Computed values

crystal & symmetry & functional & remark & result \\
\hline
ordered Rb₀.₆Li₀.₄I & Immm & r²SCAN & - & hole mass (harmonic mean over directions) 0.972 m_e \\
ZnThN2 & Pmmn & r²SCAN & - & hole mass (harmonic mean over directions) 1.490 m_e \\
Ca₂Si₃GeO₁₀ & P1̄ & PBEsol & doubtful & hole mass (harmonic mean over directions) 2.668 m_e \\
SiGeS4 & P21 & SCAN+rVV10 & - & hole mass (harmonic mean over directions) 1.529 m_e; energy of mixing from SiS2 and GeS2 in the P21/c structure 0.006 meV/atom \\
ZnSc₂SSe₃ & P1 & PBEsol & doubtful & hole mass (harmonic mean over directions) 2.446 m_e \\
ZnAlInO₄ & Imma & vdW-DF & - & hole mass (harmonic mean over directions) 1.934 m_e; energy of mixing from ZnAl2O4 and ZnIn2O4 in the Fd-3m structure 71.72 meV/atom \\
ordered In₁.₅Ga₀.₅S₃ & R3 & r²SCAN & - & hole mass (harmonic mean over directions) 0.688 m_e \\
Au₂ZnSiS₄ & I4̄2m & r²SCAN+SOC & doubtful & hole mass (harmonic mean over directions) 0.331 m_e \\
PbSb2O6-type CaSb₂O₆ & P3̄1m & rev-vdW-DF2 & - & hole mass (harmonic mean over directions) 3.206 m_e \\
BaHgSe₂ & Amm2 & PBEsol & - & hole mass (harmonic mean over directions) 0.689 m_e; shear modulus (Hill average) 16.17 GPa; Young's modulus (Hill average) 42.09 GPa; Poisson's ratio (Hill average) 0.301; longitudinal speed of sound in a polycrystal 2.894 km/s \\
Na3Ag3As2 & R-3m & r²SCAN & - & hole mass (harmonic mean over directions) 0.295 m_e; highest zone-centre vibration of the computed cell 256.3 cm⁻¹ \\
Sc2InYN4 & Cmmm & LDA & doubtful & hole mass (harmonic mean over directions) 0.720 m_e \\
Na₂ZnSnS₄ & I4̄2m & r²SCAN & - & hole mass (harmonic mean over directions) 1.580 m_e \\
Sr3TaVO8 & R3m & r²SCAN+D3(BJ)-ATM & doubtful & hole mass (harmonic mean over directions) 2.455 m_e \\
BiTeSe & C2/m & MS-B86bl & doubtful: the gap is so narrow that the bands may be inverted & hole mass (harmonic mean over directions) 0.228 m_e \\
Bi2Cl2I3Br & P1 & rVV10 & doubtful & hole mass (harmonic mean over directions) 0.876 m_e \\